formula  system  theory  highest harmonic wavenumber [cm-1]
[V(C6H5O7)(H2O)3] dissolved in water  octahedral, triplet, ligand bound by 1 alcohol O and 2 carboxyl O, protonated at carboxyl O; ligand, in any protonation state: citrate  B3LYP-D4/C-PCM with no outer waters  3818
[Ta(C6H12NO3)(OH)2] dissolved in water  distorted octahedral, singlet, ligand bound by 3 alcohol O and 1 amine N; ligand, in any protonation state: triethanolamine  B3LYP-D4/C-PCM with no outer waters  3817
[CoI2(H2O)4] dissolved in water  octahedral, spin multiplicity 4  B3LYP-D4/C-PCM with no outer waters  3811